| crystal | symmetry | case | method | remark | result |
|---|---|---|---|---|---|
| the reaction Ir(cod)(Cp)* → Ir(cyclo[CCH2CH2CHCHCH2CH2CH])(Cp)* + H* on Ir(211) precovered with 7.7 O per nm² | - | 1.82 nm² cell, cod: 1,5-cyclooctadiene | harmonic transition-state theory on RPBE//rev-vdW-DF2 | the barrier may be too high, as the path starts above the reactants' lowest state; the barrier may be too low, as DFT didn't follow the whole path; any barrier to entering the layer is left out; DFT didn't follow the whole path; may be too fast, as any rise to the separated fragments isn't counted | log10 of the reaction probability per collision from the gas (300 °C, if the layer doesn't block it) -22.3 |
| acid hydrolysis of the Si–Si bond in the silicon cluster model Si(SiH3)2F-SiH3 by H3O⁺ in aqueous solution | - | microsolvated by 3 extra waters, 1 mol/L etchant, direct reaction without forming an adduct, not the most favorable path found | PBE0-D3(BJ)/SMD//B3LYP-D4 | this method missed its lab check; probably too high, as the hydronium must stay beside the bond | Gibbs energy barrier at 25 °C (largest rise from the reactants or any minimum reached first) 164.5 kJ/mol |
| Si dangling bond (backed by three N) with the Si replaced by Sb, near the interface of Si3N4 on the polar faces of Al0.25Ga0.75N | - | depth 5.1 Å in a-Si3N4 from interface 2 with the N face (000-1) of Al0.25Ga0.75N | hybrid DFT (HSE06) | one site in one model | net spin moment (charge state -2) 0.00 μB; length of the Sb atom's shortest bond, to N (charge state -2) 2.104 Å; intrinsic atomic orbital (IAO) charge of the Sb atom (charge state -2) 0.61 e |
| HfZrO4 | Pc | W on Hf's site next to a vacancy of O, polar orthorhombic phase, Hf and Zr in alternate (001) planes, charge 0, spin 1, on the O site with 2 Hf and 2 Zr at a mean 2.19 Å, about C1 symmetry, nucleus: Zr with 7 O at 2.04 to 2.29 Å, 3.46 Å from the atom with the most spin | r2SCAN on HSE06 geometries | - | net spin on the atom (in its Voronoi cell) 0.007 electrons |
| a-InGaZnO (In:Ga:Zn = 2:3:1) | - | O atom (bonded to 1 In, 1 Ga and 1 Zn; to 2 In, 1 Ga and 1 Zn without the defect; 1.90 Å from the defect) at an O vacancy (charge +2; the missing O was bonded to 2 In, 1 Ga and 1 Zn; nearest metals In at 2.0 Å, Zn at 2.0 Å, In at 2.4 Å, Ga at 2.6 Å and Ga at 3.6 Å) | HSE06 on r2SCAN geometries | such values missed their lab check; a learned potential made the glass | quadrupole coupling C_Q of ¹⁷O 4.08 MHz |
| vapor-phase exchange reaction [Sb(N(CH3)2)3] + AlH3 → [SbH(N(CH3)2)2] + AlH2(N(CH3)2) | - | - | ωB97X-D3(BJ) | - | activation entropy at 298 K and 1 bar (from separated reactants, singlet path) -171.1 J/(mol K); zero-point contribution to the activation enthalpy (from separated reactants, singlet path) 12.3 kJ/mol |
| reduced-density amorphous InGaZnO4 (ρ = 5.24 g cm⁻³) | - | O atom (bonded to 2 In, 1 Ga and 1 Zn; 2.67 Å from the defect) at an O vacancy with one H 2.6 Å away (charge -1; as H on metal; the missing O was bonded to 2 In and 2 Zn; the metals nearest to the vacant site are In at 1.6 Å, In at 2.0 Å, Zn at 2.2 Å, Zn at 2.3 Å and Ga at 3.4 Å) | HSE06 on r2SCAN geometries | such values missed their lab check; a learned potential made the glass; metals trap two of the electrons, and in HSE06 such forms are almost never as stable as charge +1 | quadrupole coupling C_Q of ¹⁷O 2.99 MHz |
| interstitial O in amorphous In-Zn oxide (In:Zn = 2:1) | - | at a site where it rests at charge 0 as a peroxide ion, with O bonded to In at 2.21 Å, In at 2.37 Å, and O bonded to In at 2.18 Å, In at 2.18 Å, Fermi level at the conduction band minimum, against ½O2 | DD-PBE0 | a learned potential made the glass; not checked against measurements, and a related check on crystals missed; a single hole may be bound too weakly; one site in one model; includes a lasting rearrangement of the glass | formation energy (charge -1) 0.57 eV |
| ligand-exchange TS, MoF5 + SiH3N(CH3)2 → Mo(N(CH3)2)F4 + SiH3F, in the gas phase | - | doublet pathway | ωB97X-V | - | magnitude of the imaginary frequency 171 cm-1; total Hirshfeld charge on the first reactant's atoms -0.08 e; net spin population on the first reactant's atoms 0.99 |
| monoclinic HfO2 | P21/c | interstitial H next to interstitial O, net spin 1 μB at charge -2 and 0 μB at charge -3, in a metastable form at charge -3 | DD-r2SCAN | one charge is never the lowest (negative U); the pair isn't bound at some charges; from an extrapolated curve; such values missed their lab check | relaxation energy (charge -3, from the geometry of charge -2) 3.79 eV |
| CH2CH2OH adsorbed on Rh(111) precovered with 1.9 acac per nm² | - | 1.57 nm² cell, acac: acetylacetonate | rev-vdW-DF2 | - | net Bader charge on the adsorbate -0.07 e; work function change on adsorption -0.16 eV; highest harmonic wavenumber of the adsorbate 2971 cm-1 |
| reaction Ru(PhEt)(chd)(g) + 37/3 O3(g) → Ru(s) + 14 CO2(g) + 9 H2O(g) | - | PhEt: ethylbenzene, chd: 1,3-cyclohexadiene | RPBE//rev-vdW-DF2 | this method missed its lab check, putting depositions too far uphill | electronic reaction energy -94.21 eV; reaction free energy with each gas at 1 bar (200 °C) -100.26 eV; reaction free energy with each gas at 1 bar (300 °C) -101.63 eV; reaction free energy with each gas at 1 bar (400 °C) -102.98 eV |
| theta-Al2O3 | #12 | Hf–Hf complex (Hf_Al–Hf_Al), charge +1, spin 1/2, on the Al site with 6 O at a mean 1.93 Å and the Al site with 6 O at a mean 1.93 Å, about Cs symmetry, nucleus: Al with 4 O at 1.74 to 1.78 Å, 3.28 Å from the atom with the most spin, mean of 2 alike | hybrid DFT (HSE06) | the isotropic part lacks core polarization | isotropic ²⁷Al hyperfine coupling a 7.06 MHz; axial ²⁷Al hyperfine coupling b (A∥ = a + 2b) 0.68 MHz |
| Co(CO)(NO)(ads) on (Al,Co)-terminated CoAl(110) with O preadsorbed at 11.0 nm⁻² | - | lateral cell area: 0.91 nm² | RPBE//rev-vdW-DF2 | the same calculation in rev-vdW-DF2 missed its lab check on clean surfaces; the surface itself rearranges; a ligand is bound by another atom than usual | change in adsorption energy from the clean surface (positive if weaker) 0.97 eV |
| β-Si3N4(0001) functionalized with NH2 at 6.0/nm² and NH at 6.0/nm² | - | band of the Si-N stretch of NH2 bonded to Si (2 modes per cell) at the reacting site after the step N-H* + Si(nPr)(OMe)3 → N-Si(nPr)(OMe)2* + MeOH, A_cell = 1.5 nm² | rev-vdW-DF2 | such values missed their lab check in r2SCAN+rVV10; the product may have lower forms | harmonic wavenumber (intensity-weighted mean) 817 cm-1 |
| monoclinic ZrO2 | P21/c | Pt on Zr's site, charge +1, spin 1/2, about C1 symmetry, nucleus: O with 1 Pt at 2.00 Å and 3 Zr at 2.18 to 2.34 Å, 3.93 Å from the atom with the most spin | DD-PBE0 on HSE06 geometries | - | isotropic ¹⁷O hyperfine coupling a 1.32 MHz; axial ¹⁷O hyperfine coupling b (A∥ = a + 2b) -5.33 MHz; quadrupole coupling eQVzz/h of ¹⁷O -6.09 MHz; net spin on the atom (in its Voronoi cell) 0.020 electrons |
| α-cristobalite SiO2(101) with 4.9 single silanols per nm² | - | C atom (in C2H6O2Si; bonded to 3 H and O; one of 2 alike) of the adsorbed product of the step O-Si(nPr)(OMe)2* + H → O-Si(OMe)2* + C3H8 (earlier: Si(nPr)(OMe)3 binds at O-H and loses OMe as MeOH), coverage 0.61 per nm² | HSE06 ΔSCF on r2SCAN+rVV10 geometries | not checked against measurements; the product may have lower forms | core-level C 1s binding-energy shift (relative to C bonded to 3 H and O in gaseous Si(nPr)(OMe)3, a mean over 3 such atoms) 0.25 eV |
| substitutional chlorine impurity (Cl_O) in an amorphous oxide of Ga and Zn in the atomic ratio 1:2 | - | on a threefold-coordinated O site with Ga (1.86, 1.88 Å) and Zn (1.96 Å) neighbors in the pristine host | HISS | a learned potential made the glass; not checked against measurements; one site in one model; includes a lasting rearrangement of the glass | reaction energy of filling the O vacancy (negative if favourable) (from ½Cl2, charge 0 when empty and +1 when filled, Fermi level at the conduction band minimum) -1.61 eV; reaction energy of filling the O vacancy (negative if favourable) (from ½Cl2, charge +2 when empty and +1 when filled, Fermi level at the conduction band minimum) -3.35 eV |
| (001)-oriented SrTiO3/CaTiO3 perovskite superlattice | - | 3 and 1 cation planes in turn, stress-free, space group Pmc21, pseudocubic axes a ≤ b, single domain at 0 K and fixed strain | r2SCAN+rVV10 with PBEsol's Born charges and ε∞ | this method missed its lab check; functionals disagree over twofold along one direction; the cell is polar, so this may be a frozen ferroelectric's response; omits the quantum motion that keeps real SrTiO3 non-polar | lowest principal static permittivity 201; middle principal static permittivity 210; highest principal static permittivity 424 |
| added scandium atom in sp²-hybridized amorphous BN | - | cell average, taking the minimum-energy configuration from each cell | DD-PBE0 on r2SCAN geometries | not checked against measurements; the glass is a bond-switching model; the guest binds to a flaw of the glass in some cells; an electronic state is unsure; charge or spin leaves the guest in some cells | transition level above valence band (+2/+1) 0.96 eV |
| Ge-N bond breaking by aqueous HCl etchant on surface-oxidized Ge nitride (surface cluster model GeF3-NH2) | - | 3 extra explicit H2O, [preassociated etchant] = 1 M, associative mechanism | DLPNO-CCSD(T)/CBS//B3LYP-D4 plus ωB97M-V/SMD solvation | this method missed its lab check | Gibbs energy of the reactant complex relative to the separated reactants (25 °C) 29.0 kJ/mol; Gibbs energy of the first intermediate relative to the separated reactants (adduct, 25 °C) -7.8 kJ/mol; Gibbs energy of the second intermediate relative to the separated reactants (adduct, 25 °C) -37.5 kJ/mol; Gibbs energy of the third transition state relative to the separated reactants (Ge-O forms, 25 °C) -32.9 kJ/mol; Gibbs energy of the third intermediate relative to the separated reactants (adduct, 25 °C) -71.3 kJ/mol; Gibbs energy of the fourth transition state relative to the separated reactants (Ge-N breaks and 3 H transfers, 25 °C) 15.6 kJ/mol |
| gas-phase dissociation Cr(C2Me2)(CO)4⁺ → Cr(CO)4 + MeC≡CMe⁺ | - | C2Me2: 2-butyne | ωB97M-V//ωB97X-D3(BJ) | not checked against measurements; far from the other functionals | dissociation energy at 0 K 4.08 eV |
| decomposition of chemisorbed or physisorbed HfH(NH)Cl to surface-bound Hf(NH)Cl and H on Hf/N-terminated HfN(100) | - | - | harmonic transition-state theory on RPBE//rev-vdW-DF2 | - | log10 of the forward rate constant in s⁻¹ (200 °C) 4.2; log10 of the forward rate constant in s⁻¹ (300 °C) 5.8; log10 of the forward rate constant in s⁻¹ (400 °C) 6.9; log10 of the backward rate constant in s⁻¹ (300 °C, per site at unit coverages) 8.3 |
| an O vacancy with added N near the interface of Al2O3 on Al0.25Ga0.75N(0001) | - | 0.8 Å into the amorphous Al2O3 from interface 1, the Ga face, (0001), of Al0.25Ga0.75N against Al2O3 | TASK | one site in one model; one charge is only metastable; the glass itself may hold the carrier; the same calculation in HSE06 missed its lab check | transition level above valence band of Al0.25Ga0.75N (+3/+2) -0.38 eV; transition level above valence band of Al0.25Ga0.75N (+2/+1) -0.03 eV |